Q: What does DFT-HSE06 give for MgHfO3 (space group R-3)?
A: The atomic volume is 11.5 Å³/atom.

Q: What does r²SCAN+rVV10 give for TlAl3TeO8 (space group R-3m)?
A: The atomic volume is 14.9 Å³/atom.

Task: estimate the r²SCAN+rVV10 result for BeIn2At4 (space group Fddd).
Answer: atomic volume 42.6 Å³/atom

Task: estimate the DFT-r2SCAN result for Si2OBr6 (space group P42nm).
Answer: atomic volume 36.1 Å³/atom

Q: What does DFT-r2SCAN give for Cr2MnSi6 (space group Fmmm)?
A: The atomic volume is 11.6 Å³/atom.

Q: What does r²SCAN+rVV10 give for (C4H4N2)(I2) (space group P-1)?
A: The atomic volume is 16.5 Å³/atom.

Task: estimate the r²SCAN+U result for LaCr3O6 (space group R-3).
Answer: atomic volume 11.1 Å³/atom

Task: estimate the DFT-r2SCAN result for B3P (space group R-3m).
Answer: atomic volume 12.4 Å³/atom

Q: What does r²SCAN+U give for Na2Mn(CO3)2 (space group R-3)?
A: The atomic volume is 10.9 Å³/atom.

Task: estimate the r²SCAN+U result for LaFeMoO6 (space group P3).
Answer: atomic volume 13.4 Å³/atom

Q: What does r²SCAN+rVV10 give for Rb3MoBr6 (space group R-3c)?
A: The atomic volume is 35.5 Å³/atom.

Task: estimate the DFT-r2SCAN result for Pb3Bi2Si3O12 (space group P21).
Answer: atomic volume 15.0 Å³/atom

Q: What does r²SCAN+U give for BaMoSi2O6 (space group I4/m)?
A: The atomic volume is 15.1 Å³/atom.

Q: What does DFT-r2SCAN give for NaAgS (space group C2/m)?
A: The atomic volume is 23.2 Å³/atom.

Task: estimate the DFT-r2SCAN result for NaLiO (space group C2/m).
Answer: atomic volume 11.0 Å³/atom

Q: What does DFT-PBE give for Ag2MgI4 (space group Fd-3m)?
A: The atomic volume is 34.8 Å³/atom.